Calculated properties

The (F_O–V_Y) defect complex in cubic Y2O3 (space group Ia-3, No. 206) (charge -1, spin 1/2, on the Y site with 6 O at a mean 2.28 Å, about C1 symmetry, nucleus: Y with 6 O at 2.23 to 2.32 Å, 2.3 Å from the atom with the most spin) was studied in r²SCAN on HSE06 geometries (remark: this charge is never the stable one; the isotropic part lacks core polarization), where its isotropic part of the ⁸⁹Y hyperfine tensor equals 6.86 MHz and its axial component b of the ⁸⁹Y hyperfine tensor (where A∥ = a + 2b) equals -0.46 MHz.

The (Hf_Al–Y_Al) defect complex in wurtzite AlN (space group P63mc, No. 186) (charge -1, spin 1, about Cs symmetry, nucleus: Y with 5 N at 2.18 to 2.97 Å, part of the defect, 2.92 Å from the atom with the most spin) was studied in HSE06 (remark: hardly checked against measurements for such a metal; the orbital term is left out, and may be large; the isotropic part lacks core polarization), where its isotropic part of the ⁸⁹Y hyperfine tensor equals -16.7 MHz and its axial component b of the ⁸⁹Y hyperfine tensor (where A∥ = a + 2b) equals -3.48 MHz.